DFT results

Within DFT-r2SCAN, the BaAl$_4$O$_7$(010) surface in Pmn2$_1$ (terminated by 2 O, with BaAl$_2$ beneath) is found to have a computed surface band gap of 3.34 eV.

the YBiO$_3$(010) surface in Pnma (terminated by a half layer of BiO, with O beneath) was studied in DFT-r2SCAN, where its vertical relaxation of surface bismuth (negative towards the centre of the slab) equals 0.14 Å and its vertical relaxation of surface oxygen (negative towards the centre of the slab) equals -0.30 Å.

An oxygen vacancy paired with hydrogen at an interstitial site in sapphire (Al$_2$O$_3$) was studied in DFT-r2SCAN (remark: the atom fills the vacancy), where its metastable (2+/+) CTL above the VBM equals -0.61 eV and its metastable (+/0) CTL above the VBM equals 6.19 eV.

NaPr$_2$IrO$_6$ in P2$_1$/c was studied in DFT-r2SCAN (remark: 4f levels left out), where its computed minimum direct band gap equals 0.35 eV and its computed E$_g$ (with SOC) equals 0.41 eV.

A random solid solution of Al$_{0.933}$Ru$_{0.067}$As in F$\bar{4}$3m was studied in DFT-r2SCAN, where its mixing energy equals 44.5 meV per atom, its solid-solution interaction parameter W equals 1.430 eV per shared site, its density equals 3.90 g cm⁻³ and its excess volume over the linear Vegard interpolation between end members equals 0.4 %.

the AgScSe$_2$(10$\bar{1}$1) surface in P$\bar{3}$m1 (terminated by a half layer of Ag, with Se beneath) was studied in DFT-r2SCAN, where its computed surface band gap equals 0.98 eV.

The (100) surface of Ba6ZrO8 in Fm-3m (ending in O over Ba4O2 and, on the other side, ending in Ba2ZrO4 over O) was studied in DFT-r2SCAN, where its surface energy γ̄ (mean of top and bottom surfaces) equals 0.43 J/m2, its energy of occupied surface states above the valence band maximum equals 0.40 eV and its mean direction-averaged surface stress (tensile positive) equals 0.9 N/m.

the NaPr$_2$OsO$_6$(001) surface in P2$_1$/c (terminated by a half layer of Pr, with O beneath) was studied in DFT-r2SCAN (remark: 4f levels left out), where its energy of occupied surface states above the valence band maximum equals 0.19 eV and its isotropic surface stress f (tensile positive) equals 0.3 N/m.

Within DFT-r2SCAN, the Co$_4$Ga(110) surface in I4/m (Co-terminated, with Co, Co and Co beneath and, on the other side, Ga-terminated, with Co beneath) is found to have a surface energy γ̄ (mean of top and bottom surfaces) of 2.16 J/m2 and a mean direction-averaged surface stress (tensile positive) of 2.2 N/m.

Hydrogen at an interstitial site in ordered W$_{0.5}$Mo$_{0.5}$Se$_2$ in Cmm2 was studied in r²SCAN+rVV10 with HSE06 band edges (remark: further charges may be stable), where its (+/0) CTL above the VBM equals 1.02 eV and its (+/0) CTL below the CBM equals 0.48 eV.

the SrGaAlTe$_4$(210) surface in P4/nbm (Te-terminated, with Te, Te, SrGaAl and Te beneath, from the bulk band edges) was studied in r²SCAN+rVV10, where its EA equals 4.42 eV.

Li on Sr's site in Sr2GaSbO6 in I4/m (in the growth that favours it most) was studied in r²SCAN with HSE06 band edges (remark: further charges may be stable), where its defect formation energy at the valence band maximum (q = +1) equals 3.07 eV, its defect formation energy at the valence band maximum (q = 0) equals 3.07 eV and its defect formation energy at the valence band maximum (q = -1) equals 3.87 eV.